PbTcO3 [C2/c] by r²SCAN -> energy of formation -1.48 eV/atom
Sr5PtSe4 [R-3m] by r2SCANh -> energy of formation -2.07 eV/atom
Cu14Hg6In14BPS34 [P1] by r2SCANh -> density 5.31 g/cm³
(0001) Hf4TlC2Bi3 surface [P-3m1] by r²SCAN (remark: on (0001), next to Bi and Tl) -> energy of H2's fragments side by side in r2SCAN 1.68 eV
CuHf4S8 [Pmma] by r²SCAN -> calculated band gap 0.00 eV
Sc5Ti2B8C2H2 [R3m] by r²SCAN -> volume 9.9 Å³/atom
SrCaAlTaO6 [I-4], (001) surface by r²SCAN -> surface energy 1.42 J/m2
RbK2Li3Cu3(PO4)3 [P1] by r²SCAN -> hole self-trapping energy 1.31 eV, depth of the self-trapped hole's level 2.55 eV
(001) CaCu3Al2 surface [Cmmm] by RPBE (remark: on the CuAl2 side of (001), next to Al) -> barrier to splitting gaseous N2 in RPBE 1.47 eV
Zr4ON3 [Pm-3m] by PBEsol -> volume 11.8 Å³/atom
Cs3Ba2Ca8Ge4As2 [I4/mmm] by r2SCAN+rVV10 -> bulk modulus 18 GPa
Mg2NiO3 [P6_3/mmc] by r2SCAN+U (remark: the magnetic order is undecided) -> largest atomic moment 1.69 μB, magnetisation 0.42 T, lead of parallel spins over the best other order 0.0 meV per magnetic atom
Al34(NH)4(NH2)N31 [Cm] by r²SCAN -> density 3.13 g/cm³, energy above competing phases 25 meV/atom, cohesive energy 5.53 eV/atom
(001) Na2SO4 surface [Fddd] by r2SCAN+rVV10 (remark: about 2.2 eV less on a face of like energy) -> semilocal ionisation energy 7.54 eV, semilocal electron affinity 1.54 eV
ScHf3N4 [Pm-3m], face: (5 1 1) by r²SCAN -> share of the equilibrium shape on {511} 2 %
NbBe3 [R-3m] by r2SCAN+rVV10 -> volume 10.5 Å³/atom
TlIn11Th2(BO3)14 [R-3] by r²SCAN -> volume 11.4 Å³/atom
PdPt3Pb4 [P2_1/m] by r²SCAN -> net moment 0.00 μB/atom
Be2TeSe [Pna2_1] by HSE06 -> calculated least direct gap 3.46 eV
CdSiP2 [Pna2_1] by derived from a search for surface states (r2SCAN) (remark: may differ on a face or cut of like energy) -> share of the crystal's semilocal gap that the face keeps 86 %
LiMg2Zn3Be3ScSe10 [Pm] by r²SCAN -> shear modulus 29 GPa, Young's modulus 74 GPa
KUO3 [Pm-3m] by HSE06 -> calculated band gap 3.76 eV
Cs2NiAs2 [Cmcm] by r²SCAN -> shear modulus 10 GPa, Young's modulus 26 GPa
VO2 [P6_3/mmc] by r2SCAN+rVV10 -> shear modulus 53 GPa, Young's modulus 135 GPa